aqueous reaction Si(OH)3-NHSiH3 + OH⁻ (Si–N scission, SiN_x cluster model), no additional explicit waters, 1 M etchant, associative pathway
functional: ωB97M-V/SMD//B3LYP-D4
remark: this method missed its lab check; with so few waters the separated reactants lie too high, so the etchant seems too reactive
electronic energy change on forming the reactant complex from the isolated reactants: -83.3 kJ mol⁻¹
electronic energy change from the separated reactants to the first transition state (forming the Si-O bond): -33.1 kJ mol⁻¹
ΔE_elec of the intermediate (adduct) vs. separated reactants: -85.8 kJ mol⁻¹
E_elec(TS2, Si–N breaking and H transfer) − E_elec(separated reactants): -19.6 kJ mol⁻¹
relative electronic energy of the product complex (separated reactants set to zero): -102.2 kJ mol⁻¹

F⁻-induced Ge-Ge bond breaking in Ge(GeH3)(OH)2-GeH3 (a germanium cluster model) in water, associative attack at 1 molar etchant, with 6 more water molecules included explicitly
functional: ωB97M-V/SMD//B3LYP-D4
remark: this method missed its lab check
electronic energy change on forming the reactant complex from the isolated reactants: -60.4 kJ mol⁻¹
electronic energy change from the separated reactants to the first transition state (forming the Ge-F bond): -19.1 kJ mol⁻¹
electronic energy of the first intermediate (adduct) relative to the separated reactants: -26.4 kJ mol⁻¹
ΔEel(TS2, Ge–Ge cleavage) vs. separated reactants: 38.6 kJ mol⁻¹
ΔEel(separated reactants → IM2, bond broken and new group on the central atom): 29.0 kJ mol⁻¹
third-step (H transfer) transition-state electronic energy relative to the reactants at infinite separation: 58.9 kJ mol⁻¹

aqueous-phase scission of the zirconium–oxygen bond in Zr(OH)3-OZr(OH)3 (a molecular model for ZrO2) by the OH⁻ ion, hydrolytic pathway, 1 M etchant, 6 added explicit waters
functional: ωB97M-V/SMD//B3LYP-D4
remark: this method missed its lab check; includes the metal's uptake of water; the metal may hold too few waters; forms with a further bridge, which can be much lower, were left out
electronic energy change on forming the reactant complex from the isolated reactants: -221.5 kJ mol⁻¹
electronic energy of the Zr–O bond-breaking TS with respect to the isolated reactants: -161.5 kJ mol⁻¹
relative electronic energy of the product complex (separated reactants set to zero): -183.0 kJ mol⁻¹

reaction in which H2O2 oxidizes the Si-Si bond of the silicon model cluster SiH2(SiH3)-SiH3 in water, 1 mol/L etchant, direct one-step oxidation, no extra explicit H2O
functional: ωB97M-V/SMD//B3LYP-D4
remark: this method missed its lab check
electronic energy change on forming the reactant complex from the isolated reactants: -11.3 kJ mol⁻¹
electronic energy of the transition state relative to the separated reactants (2 Si-O bonds form, Si-Si breaks and O-O breaks): 113.8 kJ/mol
relative electronic energy of the product complex (separated reactants set to zero): -514.6 kJ mol⁻¹